Computed values

crystal; case; lab value; method; remark; ionization potential (IP) [eV]
B2 CsCl (110) surface; slab thickness = 11.5 Å; CsCl (Pm-3m): ionisation energy = 7.71 eV (photoelectric threshold); TPSS; -; 5.47
zincblende BAs (110) surface; slab thickness = 10.1 Å; -; LAK; -; 5.41
BiSbSe3; 2D sheet; -; HSEsol; doubtful; 6.24
monoclinic ZrO2 (001) surface; slab thickness = 10.4 Å; -; PBE0@PBE; -; 8.64